Simulation summary

At the r²SCAN+rVV10 level, Nd2 Te5 (Cmcm) shows a mass density of 7.08 g/cm^3, a formation energy with respect to competing phases of 1 meV per atom and a DOS(EF) of 0.16 per eV per atom. At the DFT (r2SCAN) level, Na1 Ni2 Sb1 Te2 (P63/mmc) shows a shear elastic modulus of 29 GPa and a Young's modulus of 75 GPa.